aqueous [Co(C4H4O6)(H2O)4]⁺ (octahedral, singlet, ligand bound by 1 alcohol O and 1 carboxyl O, protonated at alcohol O and carboxyl O; ligand, in any protonation state: L-tartrate) was studied in B3LYP-D4/C-PCM with no outer waters, where its highest normal-mode frequency (harmonic) equals 3794 cm⁻¹.